DFT results

With PET-MAD-S 1.6 (machine-learned potential), we obtain for Bi substituting for Si (next to 1 Mo, 5 Si, 2 V and 2 W) in V2WMoSi8 (P2/m) (1 in 16) a substitutional energy of 3.98 eV.
Calculations on a neutral Mg-on-Ca antisite in Rb2CaMgSb2 (P-4m2) (24-atom cell) with B3LYP yield a computed widest DOS gap near the Fermi level E_F of 2.119 eV and a computed ε(lowest unoccupied) − ε(highest occupied) of 2.119 eV.
Calculations on the In_Cu defect (site 2 of 2) in orthorhombic BaCu3O4 (#65) (1-in-12 replacement) with BEEF-vdW (remark: doubtful: the moment doesn't fit the electron count, so bands are partly filled on this k-mesh) yield a computed ε(lowest unoccupied) − ε(highest occupied) of 0.000 eV.
With MACE-MPA-0 (machine-learned potential), we obtain for the Fe_Ga defect (next to 6 Ga and 6 Ti) in trigonal Ti3TaGa2N2 (#156) (1-in-8 replacement) a substitutional energy of 1.37 eV.
Calculations on orthorhombic Sr2CaPt4Ga3 (#21) with DFT-PBEsol yield an a-axis lattice constant of 6.015 Å, a lattice parameter b of 6.016 Å and a c of 11.31 Å.
With hybrid DFT (HSE06), we obtain for tetragonal Pt4AuCu (#123) an average DOS within approximately ±0.2 eV of the Fermi level of 0.793 states/eV per atom.
Calculations on tetragonal YZnSn2(100) (#129) (6.5 Å thin film) with OFR2 yield an average DOS within approximately ±0.2 eV of the Fermi level of 0.673 states/eV per atom.
Calculations on the (11-20) surface of RbMnVBr6 (P312) (6.7 Å film) with DFT (r2SCAN) yield a maximum spin magnetic moment on a single atom of 4.468 Bohr magnetons.